Simulation summary

According to LDA, WMn2Ge (P4/mmm) has a formation energy from the elements of -0.08 eV atom⁻¹. According to PET-OMat-S (machine-learned potential), Ni<sub>2</sub>Mn (C2/m) has a formation energy from the elements of -0.07 eV atom⁻¹.